Simulation summary

We ran HSE06 on Ga₃AlSbAs₃ (P6₃mc, No. 186) and found that its calculated direct gap Eg^dir is 1.41 eV.